At the r²SCAN+rVV10 level, the (130) surface of CsYZnTe3 (space group Cmcm) shows a surface formation energy of 0.4 J/m^2.

According to r²SCAN+rVV10, the (210) Pd3Se4 surface (space group Fd-3m) has a surface formation energy of 0.8 J/m^2.

According to r²SCAN, the (02-21) surface of BaCa7Mg4O12 (space group P3m1) has a surface formation energy of 1.0 J/m^2.

According to r²SCAN, the (211) Ti8PbCa7O24 surface (space group I-4m2) has a surface formation energy of 1.2 J/m^2.

According to r²SCAN+rVV10, the (110) BeCu2SiTe4 surface (space group I-4) (remark: may be polar) has a surface formation energy of 0.6 J/m^2.

At the r²SCAN+rVV10 level, the (110) AuLiS surface (space group Fddd) shows a surface formation energy of 0.6 J/m^2.

At the r²SCAN level, the (01-13) GdLi3P2 surface (space group P-3m1) shows a surface formation energy of 0.9 J/m^2.

According to r²SCAN+rVV10, the (10-1) surface of FeSn16(BF4)7F28 (space group Cm) has a surface formation energy of 0.2 J/m^2.

At the r²SCAN level, the (001) surface of D022 TaAl3 (space group I4/mmm) shows a surface formation energy of 2.2 J/m^2.

According to r²SCAN, the (210) surface of ZrTaSi (space group Pnma) has a surface formation energy of 2.3 J/m^2.

At the r²SCAN level, the (010) ScBiO4 surface (space group C2/c) shows a surface formation energy of 1.1 J/m^2.

At the r²SCAN level, the (001) Al6Ba5O14 surface (space group Cmc2_1) (remark: may be polar) shows a surface formation energy of 0.9 J/m^2.

According to r²SCAN, the (001) Al7In8ScZn8O32 surface (space group Fmm2) has a surface formation energy of 1.3 J/m^2.

According to r²SCAN, the (100) In8AgLa2 surface (space group P4/mmm) has a surface formation energy of 0.8 J/m^2.

At the r²SCAN level, the (20-1) Ga2Pd8Te surface (space group C2/m) shows a surface formation energy of 1.1 J/m^2.

At the r²SCAN level, the (001) AlFe3Ta3Si5 surface (space group Immm) shows a surface formation energy of 2.3 J/m^2.

At the r²SCAN level, the (013) Ga4Mg2Nd surface (space group Immm) shows a surface formation energy of 0.8 J/m^2.

According to r²SCAN, the (210) BeZn3Te4 surface (space group P-43m) has a surface formation energy of 0.4 J/m^2.

According to r²SCAN, the (10-11) Al7Ca2 surface (space group R-3m) has a surface formation energy of 0.9 J/m^2.

At the r²SCAN+rVV10 level, the (11-1) HgAg2GeSeS3 surface (space group Cm) (remark: perhaps lowered by a distortion) shows a surface formation energy of 0.5 J/m^2.

According to r²SCAN, the (11-21) surface of Nb2Co3Ge (space group P63/mmc) has a surface formation energy of 2.5 J/m^2.

At the r²SCAN+D4 level, the (101) surface of AgCdBr3 (space group P21) shows a surface formation energy of 0.1 J/m^2.

According to r²SCAN+rVV10, the (110) TiCa2O4 surface (space group I4/mmm) has a surface formation energy of 1.1 J/m^2.

At the r²SCAN+rVV10 level, the (01-15) surface of Rh3TlSnS2 (space group R-3m) shows a surface formation energy of 1.1 J/m^2.

At the GGA-PBEsol level, the (10-10) Hf3CaN4 surface (space group P6_3/mmc) shows a surface formation energy of 2.0 J/m^2.

According to r²SCAN+rVV10, the (100) Sn3Pb surface (space group P-4m2) (remark: perhaps lowered by a distortion) has a surface formation energy of 0.7 J/m^2.

According to r²SCAN, the (110) Mo3Gd2O12 surface (space group Pba2) (remark: perhaps lowered by a distortion) has a surface formation energy of 0.6 J/m^2.

At the r²SCAN level, the (110) surface of SrAg9Zn2 (space group I41/amd) shows a surface formation energy of 0.9 J/m^2.

At the r²SCAN+rVV10 level, the (010) surface of Rb2MoO4 (space group Pnma) shows a surface formation energy of 0.4 J/m^2.

According to r²SCAN, the (10-1) ScBi7Ag8K8Cl40 surface (space group P-1) has a surface formation energy of 0.1 J/m^2.

According to r²SCAN, the (102) Hf3C2 surface (space group Fddd) has a surface formation energy of 2.4 J/m^2.

According to r²SCAN, the (130) ordered Cs0.25K0.75Li3SiO4 surface (space group I4/m) has a surface formation energy of 0.7 J/m^2.